Computed values

[r2SCAN ΔSCF] Si (silicon), Tc at an interstitial site, charge +1, atom: Si with 4 Si at 2.33 to 2.40 Å and 1 Tc at 2.43 Å, 2.4 Å from the defect (remark: such values missed their lab check; one k-point can split like atoms by about 0.3 eV; the frozen core may make Si's shifts 10 to 20% too large): core-level Si 2p binding-energy shift (relative to the perfect crystal) = 0.65 eV, initial-state part of the Si 2p shift (relative to the perfect crystal) = 0.81 eV, final-state (screening) part of the Si 2p shift (relative to the perfect crystal) = -0.16 eV